AlZnAuNb [Pmmm, orthorhombic], Au-197 Mossbauer data by r²SCAN => quadrupolar splitting for Au 3.15 mm/s, main component V_zz of the EFG tensor at Au 29.6 ×10²¹ V/m², EFG asymmetry parameter η at the Au site 0.13
Au4Zn [I4/m], 197Au Mössbauer spectrum by r²SCAN => quadrupolar splitting for Au -0.54 mm/s, main component V_zz of the EFG tensor at Au -4.80 ×10²¹ V/m², EFG asymmetry parameter η at the Au site 0.61
2D heterostructure HfS2/BiTeI by HSE06 with a spin-orbit shift => calculated bandgap of BiTeI 0.974 eV, calculated bandgap of HfS2 2.007 eV
IrLa6S5 [C2/m, monoclinic], Ir-193 Mossbauer data by r2SCAN+rVV10 => quadrupolar splitting for Ir 0.57 mm/s, main component V_zz of the EFG tensor at Ir 3.23 ×10²¹ V/m², EFG asymmetry parameter η at the Ir site 0.94
CuGaSeS [Cc] by GW (G0W0@r2SCAN) => calculated band gap 1.7 eV; vs experiment: CuGaSeS (I-42d): optical gap = 1.92 eV (temperature not clearly stated, probably 77 K, absorption)
AlAuTe [C2/m, monoclinic], Au-197 Mossbauer data by r2SCAN+rVV10 => quadrupolar splitting for Au 4.49 mm/s, main component V_zz of the EFG tensor at Au 42.3 ×10²¹ V/m², EFG asymmetry parameter η at the Au site 0.10
OsBrCl4 [P-1, triclinic] by r2SCAN+rVV10 => main component V_zz of the EFG tensor at Os -22.1 ×10²¹ V/m², EFG asymmetry parameter η at the Os site 0.19, abs(C_Q) for Os 459 MHz, highest nuclear quadrupole resonance frequency of osmium 231 MHz
BaAu2(SO4)4 [C2/m], at 300 K by r²SCAN => phonon frequency below which 50% of the heat is carried for a grain size of 100 nm 53 cm^-1
TlCs6Te4 [P6_3mc, hexagonal] by r2SCAN+rVV10 => minimum Tl–Te interatomic distance 3.06 angstrom, minimum Cs–Te interatomic distance 3.74 angstrom
AgK3Ge4 [Pmmn, orthorhombic] by r2SCAN shifted to the HSE06 gap => absorption coefficient at 589 nm from direct transitions 15 per μm
krieselite (Al2GeO4F2), Al antisite on the Ge site, optimal growth conditions for forming the defect by r2SCAN with HSE06 band edges (remark: further charges may be stable) => ΔE_f(q = 0) with the Fermi energy at the VBM 1.04 eV
Pu3ZnK2O12 [P-1, triclinic] by r2SCAN shifted to the HSE06 gap => photon energy hν at the 10 per micron onset of direct absorption 3.63 eV
K3LiIrO4 [C2/c], 193Ir Mössbauer spectrum by r²SCAN => quadrupolar splitting for Ir 8.11 mm/s, main component V_zz of the EFG tensor at Ir 52.5 ×10²¹ V/m², EFG asymmetry parameter η at the Ir site 0.10
AgCuGa2Te2Se2 [C2] by r2SCAN+rVV10 and r2SCAN => effective mass of the hole polaron 0.64 mₑ
RuFeSrO6 [P312, trigonal] by r2SCAN+U => square root of the c-axis mean-square displacement (MSD) of Sr at 298 K 0.077 angstrom, square root of the mean-square displacement (MSD) of Sr along an axis normal to c at 298 K 0.096 angstrom, square root of the c-axis mean-square displacement (MSD) of Fe at 298 K 0.079 angstrom, square root of the mean-square displacement (MSD) of Fe along an axis normal to c at 298 K 0.066 angstrom, square root of the c-axis mean-square displacement (MSD) of Ru at 298 K 0.078 angstrom, square root of the mean-square displacement (MSD) of Ru along an axis normal to c at 298 K 0.064 angstrom
Al3Ir2NiHf2Sc [Amm2, orthorhombic], Ir-193 Mossbauer data by r²SCAN => quadrupolar splitting for Ir 6.09 mm/s, main component V_zz of the EFG tensor at Ir 39.5 ×10²¹ V/m², EFG asymmetry parameter η at the Ir site 0.05